Calculated properties

The band of the O-H stretch of weakly hydrogen-bonded OH bonded to Si (the lower in wavenumber of 2 such; one mode per cell) at the reacting site before the step Mg-O-H* + Hf(NMe2)4 → Mg-O-Hf(NMe2)3* + HNMe2 (earlier: MgCp2 binds at O-H and loses Cp as CpH, then H2O replaces the grafted group's Cp with OH, releasing CpH) on hydroxylated (101) face of α-cristobalite SiO2 with 4.9 OH nm⁻² present as single silanols (supercell cross-section 1.6 nm²) was studied in rev-vdW-DF2 (remark: other bonds also changed, which the equation doesn't show), where its average interatomic distance in the bonds that stretch equals 0.984 Å.